Simulation summary

With r2SCAN+rVV10, we obtain for Cl8Na2NpPu [P2/m] a closest Pu–Cl contact distance of 2.67 Å, a closest Np–Cl contact distance of 2.70 Å and a closest Na–Cl contact distance of 2.77 Å. With r²SCAN, we obtain for AlGeNi4 [Pmc21] a Drude plasma energy ħΩ_p of 2.83 eV, a Fermi-surface rms average of v_F of 3.13 ×10⁵ m/s, a ρλ of 20.9 ×10⁻¹⁶ Ω m², a smallest intraband plasma frequency of 2.33 eV, a largest principal value of ω_p of 3.59 eV and a ρλ product along the best axis of 13.2 ×10⁻¹⁶ Ω m². Calculations on MgCu2Ga3 [Immm] with r²SCAN yield a width of the photon-energy range with hyperbolic dispersion of 0.00 eV and an average interband contribution to Im(ε) in the 800–2500 nm range of 63. Calculations on Dy2In16Pt7 [Cmmm] with r²SCAN yield a dysprosium 5d occupation number per atom of 2.1, an occupied Dy 5d band center relative to the Fermi level of -2.58 eV, a platinum 5d occupation number per atom of 9.0, an occupied Pt 5d band center relative to the Fermi level of -3.56 eV, an indium 5s occupation number per atom of 1.1 and an occupied In 5s band center relative to the Fermi level of -5.98 eV. Calculations on ErRb2Se4Tm [P2/m] with r2SCAN+rVV10 shifted to the HSE06 gap yield a refractive index along c* at a wavelength of 589 nm of 2.31, a refractive index n_b at 589 nm of 2.45 and an index of refraction for a-polarized light (589 nm) of 2.45. With r²SCAN, we obtain for As5Ba2Pd3 [Ibam] an arsenic 4p occupation number per atom of 3.7 and an occupied As 4p band center relative to the Fermi level of -3.47 eV. Calculations on Mo2O8RbTl [P-3m1] with r²SCAN yield a V_zz at the Mo nucleus of 1.25 ×10²¹ V/m², a η_Q(Mo) of 0.00, an abs(C_Q) for Mo of 0.664 MHz and a highest-frequency Mo NQR line of 0.199 MHz. Calculations on Li3Cr3GeO8 [R-3m] with r2SCAN+U yield an effective hole mass parallel to the ab plane of 4.6 m0 and a hole mass parallel to the c-axis of 8.5 m0. Calculations on Ca3Cu2Zn7 [R-3m] with r²SCAN yield a V_zz at the Cu nucleus of -1.66 ×10²¹ V/m², a η_Q(Cu) of 0.00, an abs(C_Q) for Cu of 8.81 MHz and a highest-frequency Cu NQR line of 4.41 MHz. With r²SCAN, we obtain for Fr2O8Pt3 [C2/m] a heat of formation of -0.85 eV/atom. Calculations on Ga3Mg12Zn [P4/mmm] with r²SCAN yield a nearest-neighbour spacing d(Mg–Mg) of 3.04 Å, a closest Mg–Zn contact distance of 3.04 Å and a closest Mg–Ga contact distance of 3.05 Å. Calculations on CeK3O9Pa2 [P-3m1] with r²SCAN yield a density of states at the Fermi energy including spin-orbit interaction of 0.28 per eV per atom.